Computed values

B4 Fe2 Mo1(001) surface (Immm, orthorhombic), film 12.5 angstroms in thickness by PBEsol → nearest-neighbor distance averaged over all atoms 1.933 Å, vertical distance between the film's topmost and bottommost nuclei 10.79 Å, minimum interatomic distance 1.777 Å
Co2 Rh1(001) surface (Immm, orthorhombic), film 11.5 angstroms in thickness by PBEsol → nearest-neighbor distance averaged over all atoms 2.469 Å, vertical distance between the film's topmost and bottommost nuclei 9.975 Å, minimum interatomic distance 2.447 Å
wurtzite InP (P63mc), (10-10) surface, 10.9 Å film by PBE → nearest-neighbor distance averaged over all atoms 2.533 Å, vertical distance between the film's topmost and bottommost nuclei 9.037 Å, minimum interatomic distance 2.470 Å
L12 Fe3Ge(111) surface, film 6.2 angstroms in thickness by PBEsol → nearest-neighbor distance averaged over all atoms 2.490 Å, vertical distance between the film's topmost and bottommost nuclei 4.519 Å, minimum interatomic distance 2.477 Å
Cu1 Lu1 S2(11-20) surface (P3m1, trigonal), film 5.7 angstroms in thickness by PBEsol → nearest-neighbor distance averaged over all atoms 2.317 Å, vertical distance between the film's topmost and bottommost nuclei 4.102 Å, minimum interatomic distance 2.198 Å
Nb1 W2(10-10) surface (P-3m1, trigonal), film 3.9 angstroms in thickness by PBEsol → nearest-neighbor distance averaged over all atoms 2.482 Å, vertical distance between the film's topmost and bottommost nuclei 2.262 Å, minimum interatomic distance 2.359 Å
perovskite sodium zinc fluoride(001) surface, film 10.8 angstroms in thickness by PBEsol → nearest-neighbor distance averaged over all atoms 2.052 Å, vertical distance between the film's topmost and bottommost nuclei 9.881 Å, minimum interatomic distance 1.899 Å
2H-tin disulfide (P-3m1, trigonal), atomically thin sheet, 2 monolayers by PBE+D3(BJ) → nearest-neighbor distance averaged over all atoms 2.584 Å, thickness between the outermost atoms 8.787 Å, mean interlayer distance 5.823 Å
NiGaS2Br2 (Pmm2), sheet, 2 layers by rVV10 → nearest-neighbor distance averaged over all atoms 2.402 Å, thickness between the outermost atoms 13.03 Å, mean interlayer distance 7.569 Å
Al3 Cu4(11-20) surface (R-3m, rhombohedral), film 6.7 angstroms in thickness by PBEsol → nearest-neighbor distance averaged over all atoms 2.484 Å, vertical distance between the film's topmost and bottommost nuclei 5.710 Å, minimum interatomic distance 2.384 Å
MnPtSb, (110) film, about 11 Å thick, with Re for the outermost Mn by PBE → nearest-neighbor distance averaged over all atoms 2.646 Å, thickness between the outermost atoms 9.259 Å, substituent–host nearest-neighbor distance in the film 2.556 Å
anti-CdCl2-type cesium oxide(11-20) surface, film 6.2 angstroms in thickness by r2SCAN → nearest-neighbor distance averaged over all atoms 2.642 Å, vertical distance between the film's topmost and bottommost nuclei 4.379 Å
Co1 Mo2 S4(001) surface (C2/m, monoclinic), film 5.4 angstroms in thickness by PBE → nearest-neighbor distance averaged over all atoms 2.235 Å, vertical distance between the film's topmost and bottommost nuclei 4.571 Å, minimum interatomic distance 2.229 Å
C1 Mo1 N1 Ta1(11-20) surface (P3m1, trigonal), film 8.7 angstroms in thickness by PBEsol → nearest-neighbor distance averaged over all atoms 2.095 Å, vertical distance between the film's topmost and bottommost nuclei 7.094 Å, minimum interatomic distance 2.028 Å
Hf3SeS5, sheet by PBE → nearest-neighbor distance averaged over all atoms 2.565 Å, thickness between the outermost atoms 3.066 Å, length of lattice vector a 6.344 Å, average bond length from S to its 3 closest atoms 2.551 Å, average bond length from Se to its 3 closest atoms 2.690 Å
IrPtGeSi (Pmc21), (010) surface, 12.2 Å film by PBEsol → nearest-neighbor distance averaged over all atoms 2.411 Å, vertical distance between the film's topmost and bottommost nuclei 10.88 Å, minimum interatomic distance 2.308 Å
Br1 I1 K2(110) surface (P4/mmm, tetragonal), film 11.9 angstroms in thickness by PBE → nearest-neighbor distance averaged over all atoms 3.494 Å, vertical distance between the film's topmost and bottommost nuclei 9.456 Å, minimum interatomic distance 3.375 Å
Co3Ge2 (P-6m2), (11-20) surface, 5.9 Å film by PBE → nearest-neighbor distance averaged over all atoms 2.382 Å, vertical distance between the film's topmost and bottommost nuclei 4.352 Å, minimum interatomic distance 2.298 Å
CoI2 (P-3m1), sheet, 4 layers by rev-vdW-DF2 → nearest-neighbor distance averaged over all atoms 2.651 Å, thickness between the outermost atoms 21.68 Å, mean interlayer distance 6.258 Å
B20 RuGe(001) surface, film 7.2 angstroms in thickness by PBEsol → nearest-neighbor distance averaged over all atoms 2.465 Å, vertical distance between the film's topmost and bottommost nuclei 5.730 Å, minimum interatomic distance 2.458 Å
Ba1 Pt1 Si3(100) surface (I4mm, tetragonal), film 6.6 angstroms in thickness by PBEsol → nearest-neighbor distance averaged over all atoms 2.601 Å, vertical distance between the film's topmost and bottommost nuclei 4.682 Å, minimum interatomic distance 2.375 Å
SrCd2Sb2 (P-3m1), (11-20) surface, 7.2 Å film by PBE → nearest-neighbor distance averaged over all atoms 2.971 Å, vertical distance between the film's topmost and bottommost nuclei 5.244 Å, minimum interatomic distance 2.877 Å
vanadium nitride(110) surface (F-43m, cubic), film 4.6 angstroms in thickness by LDA → nearest-neighbor distance averaged over all atoms 1.832 Å, vertical distance between the film's topmost and bottommost nuclei 3.448 Å, minimum interatomic distance 1.783 Å
O6 Pb2 Sn1 Ti1(010) surface (Amm2, orthorhombic), film 12.0 angstroms in thickness by PBE → nearest-neighbor distance averaged over all atoms 2.034 Å, vertical distance between the film's topmost and bottommost nuclei 11.84 Å, minimum interatomic distance 1.759 Å
As4 In5 P1(11-20) surface (R3m, rhombohedral), film 6.4 angstroms in thickness by PBEsol → nearest-neighbor distance averaged over all atoms 2.601 Å, vertical distance between the film's topmost and bottommost nuclei 4.836 Å, minimum interatomic distance 2.514 Å
tetragonal BaO2 (I4/mmm), (110) surface, 8.0 Å film by r2SCAN → nearest-neighbor distance averaged over all atoms 1.890 Å, vertical distance between the film's topmost and bottommost nuclei 5.302 Å, minimum interatomic distance 1.491 Å
wurtzite AlP (P63mc), (10-10) surface, 13.4 Å film by PBEsol → nearest-neighbor distance averaged over all atoms 2.336 Å, vertical distance between the film's topmost and bottommost nuclei 11.58 Å, minimum interatomic distance 2.257 Å
Pt1 Sn4(001) surface (Ccce, orthorhombic), film 6.4 angstroms in thickness by LDA → nearest-neighbor distance averaged over all atoms 2.627 Å, vertical distance between the film's topmost and bottommost nuclei 5.009 Å, minimum interatomic distance 2.603 Å
ZrC, (110) film, about 8 Å thick, with Ti for the outermost Zr by PBEsol → nearest-neighbor distance averaged over all atoms 2.184 Å, thickness between the outermost atoms 6.341 Å, substituent–host nearest-neighbor distance in the film 2.071 Å
LiGaSe2 (I-42d), (110) surface, 8.3 Å film by r2SCAN → nearest-neighbor distance averaged over all atoms 2.389 Å, vertical distance between the film's topmost and bottommost nuclei 6.952 Å, minimum interatomic distance 2.256 Å
As2 Pb1 Se2 Te2 (R-3m, rhombohedral), atomically thin sheet, 2 monolayers by rVV10 → nearest-neighbor distance averaged over all atoms 2.913 Å, thickness between the outermost atoms 23.89 Å, mean interlayer distance 13.46 Å
C2 Ca1 Ga2(110) surface (P2/m, monoclinic), film 7.7 angstroms in thickness by PBE → nearest-neighbor distance averaged over all atoms 2.074 Å, vertical distance between the film's topmost and bottommost nuclei 5.053 Å, minimum interatomic distance 1.918 Å